Computed values

formula & space group & case & functional & remark & result \\
\hline
Pt$_{5}$Ga$_{3}$ intermetallic & Pbam & - & LDA & - & density of electronic states g(E) within roughly 0.4 eV on either side of the Fermi level 0.302 states/eV per atom \\
Ti$_{3}$VRu$_{2}$Si$_{4}$ (titanium vanadium ruthenium silicide) & Amm2 & - & PBEsol & - & density of electronic states g(E) within roughly 0.4 eV on either side of the Fermi level 0.766 states/eV per atom; spin polarization ratio near the Fermi energy 4.60 %; largest local magnetic moment (spin contribution) 0.421 Bohr magnetons \\
Hf$_{2}$Ta$_{3}$Nb$_{3}$C$_{8}$ (hafnium tantalum niobium carbide) & C2/m & N at the C position (next to 1 Hf, 2 Nb and 3 Ta), 12.5% N & r2SCAN & - & density of electronic states g(E) within roughly 0.4 eV on either side of the Fermi level 0.280 states/eV per atom \\
Mn$_{3}$FeSi$_{4}$ (manganese iron silicide) & R3 & - & HSE06 & - & density of electronic states g(E) within roughly 0.4 eV on either side of the Fermi level 0.280 states/eV per atom; spin polarization ratio near the Fermi energy -14.73 %; largest local magnetic moment (spin contribution) 2.811 Bohr magnetons \\
ZrNi$_{4}$Ag intermetallic & F$\bar{4}$3m & neutral Ag-on-Ni antisite, 24-atom cell & MS0 & - & density of electronic states g(E) within roughly 0.4 eV on either side of the Fermi level 0.598 states/eV per atom \\
Ti$_{2}$HfCN$_{2}$ & P$\bar{3}$m1 & Zr at the Hf position, 12.5% Zr & HSE06 & - & density of electronic states g(E) within roughly 0.4 eV on either side of the Fermi level 0.266 states/eV per atom \\
La3IrPd2Sn3 & P-62m & - & r2SCAN-L & - & density of electronic states g(E) within roughly 0.4 eV on either side of the Fermi level 0.465 states/eV per atom \\
Pt$_{5}$InBi intermetallic & P4/mmm & Sb at the Bi position, 1 in 4 & AM05 & - & density of electronic states g(E) within roughly 0.4 eV on either side of the Fermi level 0.361 states/eV per atom \\
Ca$_{4}$MgAu intermetallic & F$\bar{4}$3m & Cu at the Mg position, 1 in 4 & r2SCAN+D3(BJ)-ATM+SOC & - & density of electronic states g(E) within roughly 0.4 eV on either side of the Fermi level 0.834 states/eV per atom \\
Sr$_{2}$Ni$_{4}$SnSb$_{3}$ (strontium nickel tin antimonide) & P$\bar{4}$m2 & neutral Ni vacancy defect (site 2 of 3), 30-atom cell & r2SCAN+rVV10 & - & density of electronic states g(E) within roughly 0.4 eV on either side of the Fermi level 0.550 states/eV per atom \\
VMn$_{3}$Se$_{6}$ (vanadium manganese selenide) & R3 & Ti at the Mn position (site 2 of 3), 1 in 9 & optPBE-vdW & not the ground state & density of electronic states g(E) within roughly 0.4 eV on either side of the Fermi level 0.821 states/eV per atom; spin polarization ratio near the Fermi energy -0.60 %; total spin magnetic moment of the cell 26.21 Bohr magnetons; largest local magnetic moment (spin contribution) 3.003 Bohr magnetons \\
Nb$_{3}$B$_{2}$ (niobium boride) & P4/mbm & Mn at the Nb position (12-fold site), 8.33% Mn & LDA & - & density of electronic states g(E) within roughly 0.4 eV on either side of the Fermi level 0.375 states/eV per atom \\
Ti$_{3}$AlC (titanium aluminum carbide) & C2/m & As at the Al position, 1 in 7 & PBEsol & - & density of electronic states g(E) within roughly 0.4 eV on either side of the Fermi level 0.747 states/eV per atom \\
Ba$_{2}$Mg$_{3}$Si$_{4}$ (barium magnesium silicide) & P$\bar{1}$ & Zr at the Ba position (14-fold site), 1 in 8 & HSEsol & - & density of electronic states g(E) within roughly 0.4 eV on either side of the Fermi level 0.274 states/eV per atom \\
Ni5In3 & Cmmm & - & GAM & doubtful: the average over energy may be far from the value at the Fermi level itself, and can even change the other way & density of electronic states g(E) within roughly 0.4 eV on either side of the Fermi level 0.588 states/eV per atom \\
Ti$_{2}$CoIn intermetallic & P$\bar{1}$ & Al at the Co position, 1 in 6 & PBEsol & doubtful: the average over energy may be far from the value at the Fermi level itself, and can even change the other way & density of electronic states g(E) within roughly 0.4 eV on either side of the Fermi level 0.888 states/eV per atom \\
In$_{3}$AlAsSb$_{3}$ & P3m1 & - & BEEF-vdW & - & density of electronic states g(E) within roughly 0.4 eV on either side of the Fermi level 0.076 states/eV per atom \\
Ba4Mg3Zn & P4/mmm & neutral Zn vacancy, 32-atom cell & r2SCAN & - & density of electronic states g(E) within roughly 0.4 eV on either side of the Fermi level 0.941 states/eV per atom \\
FePd$_{7}$ intermetallic & Fm$\bar{3}$m & Ni at the Fe position, 1 in 4 & PBEsol & - & density of electronic states g(E) within roughly 0.4 eV on either side of the Fermi level 1.333 states/eV per atom; spin polarization ratio near the Fermi energy -30.14 %; total spin magnetic moment of the cell 20.61 Bohr magnetons; largest local magnetic moment (spin contribution) 3.316 Bohr magnetons \\
Mg$_{2}$FeRh$_{4}$Ge (magnesium iron rhodium germanide) & P4/mmm & - & EV93 & - & density of electronic states g(E) within roughly 0.4 eV on either side of the Fermi level 0.304 states/eV per atom; spin polarization ratio near the Fermi energy -5.21 %; largest local magnetic moment (spin contribution) 3.313 Bohr magnetons \\
HfFe4Pd & F-43m & neutral Hf-on-Pd antisite, 24-atom cell & PBEsol & - & density of electronic states g(E) within roughly 0.4 eV on either side of the Fermi level 1.002 states/eV per atom; spin polarization ratio near the Fermi energy -17.08 %; total spin magnetic moment of the cell 26.71 Bohr magnetons; largest local magnetic moment (spin contribution) 1.876 Bohr magnetons \\
Pd$_{14}$CuBi intermetallic & Amm2 & - & MS-PBEl & - & density of electronic states g(E) within roughly 0.4 eV on either side of the Fermi level 1.308 states/eV per atom \\
SrCa$_{3}$Pt intermetallic & Pm$\bar{3}$m & - & r2SCAN & - & density of electronic states g(E) within roughly 0.4 eV on either side of the Fermi level 0.642 states/eV per atom \\
Y2Rh3Cu & R-3m & neutral Y vacancy, 24-atom cell & rev-vdW-DF2 & doubtful: the average over energy may be far from the value at the Fermi level itself, and can even change the other way & density of electronic states g(E) within roughly 0.4 eV on either side of the Fermi level 0.816 states/eV per atom \\